Computed values

tetragonal AlPS4 in P-42c
functional: DFT-HSE06
clamped-ion dielectric permittivity ε(∞): 4.02
refr. index: 2.00
birefringence magnitude: 0.050
reflectance R (hν < E_g): 0.112
clamped-ion polarisability: 17.3 Å³ per formula unit

K3ScSb2O6 in P-3m1
functional: DFT-r2SCAN
highest phonon frequency ω_max: 804 cm^-1
phonon band center: 272 cm^-1
Θ_D from the first moment of the phonon DOS: 522 K
widest phononic band gap: 210 cm^-1
zero-point energy: 50.6 meV atom⁻¹
c_v at 298 K: 0.502 kJ/(kg K)

monoclinic InSbS in Cm
functional: r2SCAN + SOC
remark: The undoped crystal's own electrons and holes change the coefficient by 10 μV/K or more up to 10¹⁸ per cm³ at 900 K, and the second set's often at heavier doping and lower temperature too. Those values hang on the gap, and on giving electrons and holes the same relaxation time. r2SCAN usually makes a gap too narrow. HSE06 gives these bands a gap of 1.22 eV
σ/τ (undoped, 600 K): 0.00067 ×10¹⁸ per Ω m s
σ/τ (undoped, 900 K): 0.025 ×10¹⁸ per Ω m s

cubic HoNaCs2Cl6 in Fm-3m, electrons
functional: r2SCAN + SOC
thermopower at 300 K for a doping level of 1e+18 cm⁻³: -614 uV/K
thermopower at 300 K for a doping level of 1e+19 cm⁻³: -417 uV/K
thermopower at 300 K for a doping level of 1e+20 cm⁻³: -228 uV/K
thermopower at 300 K for a doping level of 1e+21 cm⁻³: -89 uV/K